First-principles data

Crystal & Symmetry & Functional & Compression modulus [GPa] \\
\hline
Ti8ON4 & R-3m & r²SCAN & 206 \\
Sr2IrO5 & Pnma & r²SCAN & 100 \\
intermetallic Ba$_3$Sn$_5$ & Cmcm & r²SCAN & 32 \\
intermetallic NbWNi$_6$ & Pmm2 & r²SCAN & 251 \\
intermetallic Ca$_2$Pt$_2$Pb & C2/c & r²SCAN & 73 \\
Y2ZnGa3 & P3m1 & r²SCAN & 77 \\
LaScIr & P4/nmm & r2SCAN+rVV10 & 88 \\
intermetallic TaMn$_3$ & Fm$\bar{3}$m & r²SCAN & 106 \\